Hf3SSe3Te2 [Cm], uniaxially strained by -0.75% along [010] / r2SCAN+rVV10 / longest distance from S to its first shell of neighbours 2.547 Å / mean transverse strain 0.144 %
SnMoS2Se2 [Pm], at 8 gigapascals / r2SCAN+rVV10 / longest distance from S to its first shell of neighbours 2.394 Å / change in volume -14.37 %
Cd3S2Te [Cm], +4.5% (001) biaxial strain / HSE06 hybrid DFT / longest distance from S to its first shell of neighbours 2.713 Å / strain normal to the (001) plane -3.465 %
Pb3SnS4 [Cmmm], at 4.5 gigapascals / r2SCAN meta-GGA / longest distance from S to its first shell of neighbours 2.939 Å / change in volume -6.734 %
ordered PbS0.25Se0.5Te0.25 [C2/m], -0.75% (001) biaxial strain / r2SCAN meta-GGA / longest distance from S to its first shell of neighbours 3.059 Å / strain normal to the (001) plane 0.595 %
C7H7NO2S4 [P2_1/c], at 2 gigapascals / HSE06+D3 / longest distance from S to its first shell of neighbours 1.744 Å / change in volume -10.14 %
ordered Cu2Zn0.5Cd0.5SiS2Se2 [P1], uniaxially strained by -0.5% along [010] / r2SCAN meta-GGA / longest distance from S to its first shell of neighbours 2.541 Å / mean transverse strain 0.151 %
MoReS4 [P2_1/m], at 2 gigapascals / r2SCAN+D3(BJ) / longest distance from S to its first shell of neighbours 2.495 Å / change in volume -3.871 %
TiSn3S6Se2 [C2], at 1 gigapascals / r2SCAN meta-GGA / longest distance from S to its first shell of neighbours 2.610 Å / change in volume -2.217 %
SnBi4S7 [Cm], uniaxially strained by -4.5% along [100] / HSE06 hybrid DFT / longest distance from S to its first shell of neighbours 3.239 Å / mean transverse strain 1.382 %
ordered GaTe0.5Se0.25S0.25 [Pm], uniaxially strained by -1% along [010] / HSE06+D3 / longest distance from S to its first shell of neighbours 2.392 Å / mean transverse strain 0.208 %
SrSbS4 [P-1], -1.5% (001) biaxial strain / r2SCAN meta-GGA / longest distance from S to its first shell of neighbours 2.788 Å / strain normal to the (001) plane 0.936 %
arsenious sulfide [P-1], uniaxially strained by +1% along [010] / HSE06+D3 / longest distance from S to its first shell of neighbours 2.264 Å / mean transverse strain -0.227 %
Ag2CaSiS4 [Pmn2_1] / r2SCAN meta-GGA / longest distance from S to its first shell of neighbours 2.139 Å
WNb3S7Te [Pm], at 3 gigapascals / r2SCAN+rVV10 / longest distance from S to its first shell of neighbours 2.483 Å / change in volume -5.556 %
sulfurous anhydride [Aea2], uniaxially strained by +1% along [010] / HSE06+D3 / longest distance from S to its first shell of neighbours 1.423 Å / mean transverse strain -0.284 %